Computed values

HSE predicts that a (001)-oriented surface of monoclinic CsSi(P2O7)F (space group P2_1, monoclinic) (terminated by O over Cs, from the bulk band edges) has an ionization energy of 7.55 eV.